Calculated properties

Task: estimate the rSCAN result for VO [I-4m2].
Answer: density of states within about 0.4 eV of the Fermi energy 0.426 states/eV per atom and maximum local spin moment 1.879 Bohr magnetons

Task: estimate the PET-OMat-S (machine-learned potential) result for LiNbS2 [P-6m2].
Answer: polycrystalline shear modulus in the Voigt-Reuss-Hill approximation 23.67 GPa, isotropic Young's modulus in the Voigt–Reuss–Hill (VRH) scheme 64.74 GPa, C11 164.2 GPa, C12 52.60 GPa, C13 35.99 GPa and C33 156.3 GPa

Q: What does optB88-vdW give for Ni6Pd2Sn3Sb [Pmm2] (+1% [001] uniaxial strain, lateral dimensions fixed)?
A: The density of states within about 0.4 eV of the Fermi energy is 0.667 states/eV per atom.

Task: estimate the MACE-MPA-0 (machine-learned potential) result for Ru3Al2Si [Cmmm].
Answer: enthalpy of formation -0.71 eV/atom

Task: estimate the GLLB-SC result for Si2CN4 [Aea2].
Answer: average electron effective mass 1.13 m₀

Task: estimate the MACE-MPA-0+D3(BJ) (machine-learned potential) result for C10H8N2S [P-1] (at 1.5 GPa) (remark: doubtful: it relaxed to a cell whose proportions differ from the given one's by over 8%).
Answer: frequency of the lowest Γ-point optical mode (negative values denote imaginary frequencies) 54.90 cm⁻¹

Task: estimate the mBJ result for BaSrCl4 [P4/mmm] (remark: doubtful).
Answer: average electron effective mass 0.97 m₀

Task: estimate the r2SCAN result for CoFeBi2O8 [Cmmm] ((100) in-plane biaxial strain of +1.5%).
Answer: density of states within about 0.4 eV of the Fermi energy 0.221 states/eV per atom, degree of spin polarisation around EF -15.48 %, maximum local spin moment 2.158 Bohr magnetons, strain-induced change in total energy 5.272 meV atom⁻¹ and average in-plane normal stress (+ tensile, − compressive) 5.081 GPa